harmonic transition-state theory on RPBE//rev-vdW-DF2 run on the reaction SiCl2SiCl3* → SiCl3* + SiCl2* on Co/Si-terminated CoSi(100) (remark: an adsorbate has partly split; the saddle has no imaginary mode on a rigid slab; the barrier may be far too high, as the path may not begin at the reactant's lowest pose) finished: log10 of the forward rate constant in s⁻¹ (200 °C) = 9.7, log10 of the forward rate constant in s⁻¹ (300 °C) = 10.3, log10 of the forward rate constant in s⁻¹ (400 °C) = 10.7
harmonic transition-state theory on optB88-vdW//rev-vdW-DF2 run on reaction Ta((CH3)3CNH)(NH)* → Ta((CH3)3CNH)N* + H* on N-terminated ε-TaN(10-11) (remark: the same calculation in rev-vdW-DF2 missed its lab check on barriers) finished: log10 of the forward rate constant in s⁻¹ (200 °C) = 5.2, log10 of the forward rate constant in s⁻¹ (300 °C) = 6.6, log10 of the forward rate constant in s⁻¹ (400 °C) = 7.6, log10 of the backward rate constant in s⁻¹ (300 °C, per site at unit coverages) = 0.5
harmonic transition-state theory on rev-vdW-DF2 run on scission of surface-bound SiH(CH3)3 into surface-bound SiH(CH3)2 and CH3 on Ru(0001) predosed with Si to 11.8 atoms/nm², slab cell with a surface area of 1.02 nm² (remark: this method missed its lab check on clean surfaces' barriers; the surface itself rearranges; the layer rearranges into a lower form than its reference; the barrier may be too high, as the path starts above the reactants' lowest state; counts from the reactant's rearranged layer; the top may be too high, as its layer is in a higher form than the reactant's; may be too fast, as any rise to the separated fragments isn't counted) finished: log10 of the forward rate constant in s⁻¹ (200 °C) = -2.6, log10 of the forward rate constant in s⁻¹ (300 °C) = -0.2, log10 of the forward rate constant in s⁻¹ (400 °C) = 1.6
harmonic transition-state theory on optB88-vdW//rev-vdW-DF2 run on reaction MoCl2* + H* → MoCl* + HCl* on Si-terminated Mo5Si3(110) (remark: the same calculation in rev-vdW-DF2 missed its lab check on barriers; only an estimate, as no saddle converged) finished: log10 of the forward rate constant in s⁻¹ (200 °C, per site at unit coverages) = -7.1, log10 of the forward rate constant in s⁻¹ (300 °C, per site at unit coverages) = -3.1, log10 of the forward rate constant in s⁻¹ (400 °C, per site at unit coverages) = -0.3, log10 of the backward rate constant in s⁻¹ (300 °C, per site at unit coverages) = 12.6